Calculated properties

When La₆YGa₂ [C2/m] is calculated with DFT (r2SCAN), the ρλ figure of merit along the worst transport axis is 53.4 ×10⁻¹⁶ Ω m².
When Nb₂Au₂Al [Cmmm] is calculated with DFT (r2SCAN), the 4d-projected local density of states at the Fermi level per eV per niobium atom is 1.14, the 5d-projected local density of states at the Fermi level per eV per gold atom is 0.17 and the 3p-projected local density of states at the Fermi level per eV per aluminum atom is 0.36.
When Ca₃Zn₂Sn [Cmmm] is calculated with DFT (r2SCAN), the hyperbolic bandwidth is 0.00 eV and the avg. Im ε_inter for λ from 800 to 2500 nm is 17.
We ran r2SCAN+rVV10 on TlCuPaTe₄ [P2₁/m] and found that its 6s-projected electron count per Tl site in the occupied bands is 1.9, its occupied Tl 6s band center relative to the Fermi level is -5.35 eV, its 6p-projected electron count per Tl site in the occupied bands is 1.1, its 3d-projected electron count per Cu site in the occupied bands is 9.7, its occupied Cu 3d band center relative to the Fermi level is -3.04 eV and its 6d-projected electron count per Pa site in the occupied bands is 3.0.
We ran r2SCAN+rVV10 shifted to the HSE06 gap on Tl₃Dy₂AcTe₆ [C2/m] and found that its n∞ is 2.94, its ion-clamped dielectric constant is 8.65, its refractive index at a wavelength of 589 nm is 3.41, its Δn (long-wavelength limit) is 0.051, its Δn(589 nm) is 0.066 and its photon energy hν at the 1 per micron onset of direct absorption is 2.31 eV.
We ran DFT (r2SCAN) on Ta₄MnNi [I422] and found that its μ_Ta is -0.10 Bohr magnetons, its μ_Mn is 2.05 Bohr magnetons and its μ_Ni is 0.05 Bohr magnetons.
When CaRuGa₂ [Pnma] is calculated with DFT (r2SCAN), the 4d-projected electron count per Ru site in the occupied bands is 7.7, the occupied Ru 4d band center relative to the Fermi level is -1.93 eV, the 4s-projected electron count per Ga site in the occupied bands is 1.2, the occupied Ga 4s band center relative to the Fermi level is -6.63 eV, the 4p-projected electron count per Ga site in the occupied bands is 2.3 and the occupied Ga 4p band center relative to the Fermi level is -2.86 eV.
When SrAg2Zn [Cmcm] is calculated with DFT (r2SCAN), the E_f is -0.2 eV atom⁻¹.
We ran r2SCAN + spin-orbit coupling on SrIn₂CrF₈ [P1̄] and found that its MAE density is 0.33 MJ/m³, its magnetocrystalline anisotropy energy is 0.38 meV per magnetic atom, its anisotropy field is 3.2 T, its hardness parameter κ is 2.51, its theoretical limit of the magnetic energy product (BH)_max is 13 kJ/m³ and its net spin magnetization is 0.26 T.
We ran r2SCAN+rVV10 on NaSr2BiO [P4/mmm] and found that its 6s-projected electron count per Bi site in the occupied bands is 1.8, its occupied Bi 6s band centre relative to the VBM is -9.94 eV, its 6p-projected electron count per Bi site in the occupied bands is 4.9, its occupied Bi 6p band centre relative to the VBM is -1.38 eV, its 2p-projected electron count per O site in the occupied bands is 5.4 and its occupied O 2p band centre relative to the VBM is -2.98 eV.
When Ta₃Ni₄Si₄ [Immm] is calculated with DFT (r2SCAN), the reflectance (λ = 450 nm) is 47 %, the reflectance (λ = 550 nm) is 48 %, the reflectance (λ = 633 nm) is 47 % and the reflectance (λ = 650 nm) is 48 %.
When BaTaO₃ [Pm3̄m] is calculated with DFT (r2SCAN), the 5d-projected local density of states at the Fermi level per eV per barium atom is 0.066, the 5d-projected local density of states at the Fermi level per eV per tantalum atom is 0.92 and the 2p-projected local density of states at the Fermi level per eV per oxygen atom is 0.048.
We ran DFT (r2SCAN) on Ca₂Mg(BO₃)₂ [C2/m] and found that its density of states effective mass for electrons is 0.96 m0, its effective conduction band density of states (300 K) is 2.4e+19 per cm³, its energy separation between the two lowest conduction bands is 0.82 eV, its effective hole mass is 1.7 m0, its density-of-states mass md* for holes is 3.7 m0 and its valence band effective density of states Nv at room temperature is 1.8e+20 per cm³.
When VPd8In2 [C2/m] is calculated with DFT (r2SCAN), the electric field gradient Vzz at V is 1.10 ×10²¹ V/m², the ηQ(V) is 0.27, the size of the V NMR quadrupolar coupling CQ is 1.38 MHz, the position of the highest-frequency peak in the vanadium NQR spectrum is 0.294 MHz, the electric field gradient Vzz at In is -4.47 ×10²¹ V/m² and the ηQ(In) is 0.39.
We ran DFT (r2SCAN) on recoil-free γ-ray resonance absorption by antimony-121 in Hf₂GaSb₃ [P4̄m2] and found that its ⟨δ⟩ relative to InSb is 0.76 mm/s.
When Sr2(CN2)F2 [P-3m1] is calculated with r2SCAN + spin-orbit coupling, the energy separation of the spin-split valence bands is 0.00 meV, the valence-band spin-splitting coefficient α is 0.00 eV Å, the spin splitting of the conduction band is 0.00 meV and the k-linear conduction-band spin-splitting coefficient is 0.00 eV Å.
We ran DFT (r2SCAN) on Ba₃Sr₃AuIn₂ [P6̄2m] and found that its size of the In NMR quadrupolar coupling CQ is 330 MHz and its position of the highest-frequency peak in the indium NQR spectrum is 55.1 MHz.
When SrNi₂Al₅ [Immm] is calculated with DFT (r2SCAN), the rigidity modulus is 59.0 GPa, the Young's modulus is 143 GPa, the lateral contraction ratio ν is 0.21, the ρ_calc is 4.06 g/cc, the bulk modulus of elasticity is 82.6 GPa and the universal anisotropy factor AU is 0.23.
When Zr₄AsN₂S [P6̄m2] is calculated with DFT (r2SCAN), the B0 is 178 GPa.
We ran DFT (r2SCAN) on TaNb₂Mn₈Al [P3m1] and found that its relative change in magnetic moment per unit volumetric strain, (dM/M)/(dV/V) is 2.11 and its bulk modulus of elasticity is 97.6 GPa.
When Cu₃Ga [P6₃/mmc] is calculated with DFT (r2SCAN), the atomic volume is 12 Å³ per atom.
When ScAsO₄ [Cmcm] is calculated with DFT (r2SCAN), the electric field gradient Vzz at Sc is -5.60 ×10²¹ V/m², the ηQ(Sc) is 0.48, the size of the Sc NMR quadrupolar coupling CQ is 29.8 MHz, the position of the highest-frequency peak in the scandium NQR spectrum is 6.23 MHz, the electric field gradient Vzz at As is -5.20 ×10²¹ V/m² and the ηQ(As) is 0.57.
When Ca₅Al₄ [C2/m] is calculated with DFT (r2SCAN), the real part of the dielectric function at 633 nm is -6.1 and the dielectric loss factor ε″ at 633 nm wavelength is 15.
We ran DFT (r2SCAN) on La3NpP2N8 [P-3m1] and found that its electron effective mass m* is 3.70 m0.